Computed values

Calculations on the reaction H2O(g) → OH* + H* (dissociative adsorption; OH goes to the In atom and H to the P atom) at two bonded surface atoms (bare In and bare P) on (111)A-oriented InP with a clean 2×2 surface (1.80 nm² cell) with HSE06-D3(BJ)//r2SCAN+rVV10 (remark: not checked against measurements) yield a binding energy before reaction (negative if bound) of -0.49 eV and a reaction energy relative to the separated reactants of -0.25 eV.

With r2SCAN-D4//ωB97X-D3(BJ), we obtain for the gas-phase conversion of Nb(NH2)2Cl3 to Nb(NH2)3Cl2 via protonolysis by NH3 with release of HCl (remark: the same calculation in ωB97M-V missed its lab check on activation energies; the saddle lies below the separated products) a ΔH‡(298 K) relative to separated reactants on the singlet surface of 20.2 kJ mol⁻¹.

Calculations on the SiH2Cl2/amorphous Al2O3 adsorption system with a bare substrate (coverage 0.90 per nm², intact) with RPBE-D3//r2SCAN+rVV10 (remark: not checked against measurements; one small patch, and a learned potential made the glass; at best metastable, as a reacted form is lower in r2SCAN+rVV10) yield an E_slab+ads − E_slab − E_ads,free of -0.56 eV.

With r2SCAN, we obtain for MgZnO2 (Pmc2₁) with 6.25% Mo substitution for Mg (1.3×10²¹ cm⁻³) (ordered alloy, periodic array of neutral dopants, at the undoped r2SCAN lattice, site symmetry 1, no spin-orbit coupling) (remark: not checked against measurements; another form is close in energy, and other methods may prefer it) a rigid-band Fermi level above the CBM of the pristine host at the same electron density of 1.096 eV and a density of states at EF with the host bands unperturbed and EF shifted to give the same electron concentration of 2.3e+21 per eV per cm³.